An O atom (bonded to 1 In and 2 Ga at 1.84 to 2.27 Å) in non-crystalline In–Ga–Zn oxide with [In]:[Ga]:[Zn] = 2:2:1 (defect-free, melt-quenched sample 6) was studied in LAK on r2SCAN geometries (remark: such values missed their lab check; a learned potential made the glass), where its NQCC C_Q for ¹⁷O equals 5.01 MHz.

Mo3Si(110), Si-terminated: cyclo[CCCHCHCHCH]* → CCHCHCHCHC* was studied in rev-vdW-DF2 (remark: not checked against measurements), where its ΔEr (each adsorbed species calculated separately) equals 0.32 eV.

the reaction Al(N(CH3)2)(CH3)2* → Al(N(CH3)2)(CH3)* + CH3* on Mo(111) was studied in RPBE//rev-vdW-DF2 (remark: the saddle has no imaginary mode on a rigid slab), where its barrier height from the adsorbed reactant to the transition state equals 0.50 eV and its transition-state energy relative to the gas-phase reactant equals -1.51 eV.

An O atom (bonded to 2 Ga and 1 Zn; to 3 Ga and 1 Zn without the defect; 3.02 Å from the defect) at an O vacancy holding one H (charge +1; as H on metal; the missing O was bonded to 1 Ga and 3 Zn; nearest metals Ga at 1.8 Å, Zn at 1.9 Å, Zn at 2.9 Å, Zn at 3.1 Å and Ga at 3.3 Å) in amorphous InGaZnO4 generated with a cooling rate of 3 K/ps was studied in HSE06 on r2SCAN geometries (remark: such values missed their lab check; a learned potential made the glass; includes a lasting rearrangement of the glass; the sign means little, as η is near 1), where its NQCC C_Q for ¹⁷O equals 3.83 MHz.

A tungsten atom occupying a titanium lattice site (W_Ti) in Ti2CN [No. 141] (ordered alloy) was studied in r²SCAN, where its net Bader charge of tungsten equals 1.83 e, its W magnetic moment equals 0.0 μB, its relaxation volume equals 0.9 Å^3, its closest W-C contact equals 2.06 Å and its closest W-N contact equals 2.14 Å.

A silicon–nitrogen defect pair (Si_Hf–N_i) in baddeleyite-type HfO2 (charge +3, atom: N with 3 O at 1.37 to 1.44 Å, 1 Si at 1.87 Å and 1 Hf at 2.76 Å, part of the defect) was studied in r²SCAN, where its net Bader charge on N in the ground state equals 0.23 e.

BaAg5 [No. 191] (structure optimized with r2SCAN) was studied in LAK + Boltzmann transport with a constant mean free path (remark: not checked against measurements), where its three-axis average of the transverse orbital MR at a field-mean free path product of 100 T nm equals 4.2 %, its three-axis average of the transverse orbital MR at a field-mean free path product of 1000 T nm equals 74 %, its longitudinal orbital magnetoresistance Δρ/ρ at Bℓ = 100 T nm, averaged over three axes equals 2.0 % and its longitudinal orbital magnetoresistance Δρ/ρ at Bℓ = 1000 T nm, averaged over three axes equals 34 %.

The band of the Ge-H stretch of GeH bonded to two Ge (one mode per cell) at the reacting site after the step H* + H* → H2(g) (with both atoms from the first of two neighbouring top atoms that aren't dimerised (GeH-H and GeH-H); each site atom also has an outer H) on H-capped (001) face of germanium with 2×1 periodicity (slab model with a cell area of 2.6 nm²) was studied in PBEsol (remark: not checked against measurements; the product may have lower forms), where its IR intensity per cell from the dynamic dipole normal to the surface equals 20 km/mol.

Ga on Si's site next to In on Si's site in diamond cubic Si [Fd-3m] (charge -1, spin 1/2, about C3v symmetry, nucleus: In with 3 Si at 2.52 Å and 1 Ga at 2.68 Å, part of the defect, 2.68 Å from the atom with the most spin) was studied in PBEsol on HSE06 geometries (remark: the isotropic part lacks core polarization), where its isotropic part of the ¹¹⁵In hyperfine interaction equals 107 MHz and its b(¹¹⁵In) (A∥ = a + 2b) equals 108 MHz.

Within r²SCAN, delta′-Al3Li [Pm-3m] (remark: not checked against measurements) is found to have a ρ₀ × λ, isotropic constant electron mean free path of 8.17 ×10⁻¹⁶ Ω m².

Within r2SCAN+rVV10, the etch step (*O)2SiF2 + HCl(g) + H2O(g) → (*O)SiClF2 + *OH + H2O(g) (HCl breaking the Si-O back bond, with H2O as the proton's relay) on geminal-silanol-terminated α-quartz SiO2(0001) (9.7 OH nm⁻²) (lateral cell size: 1.44 nm²) is found to have an interatomic distance between the newly bonded Si and Cl atoms in the product of 2.00 Å and an interatomic distance between the newly bonded O and H atoms in the product of 0.97 Å.

the H3PO4-assisted hydrolysis of the Si–N bond of Si(OH)2-NH in the Si(OH)2NH(SiH2NH) ring (a silicon nitride cluster model) in aqueous solution (3 additional explicit H₂O, etchant at 1 mol L⁻¹, associative reaction path) was studied in r2SCAN-D4/SMD//B3LYP-D4 (remark: this method missed its lab check; the change with temperature is unreliable; ωB97M-V's Si-N barriers are far below those from measured etch rates), where its log10 of the reaction rate per bond in 1/s from the Eyring equation at 80 °C with 1 M etchant equals 9.8 and its log10 of the reaction rate per bond in 1/s from the Eyring equation at 160 °C with 1 M etchant equals 8.6.